Simulation summary

Nb4Ra5O15 (space group P-3m1, #164) by DFT-HSE06 -> computed least direct gap 4.17 eV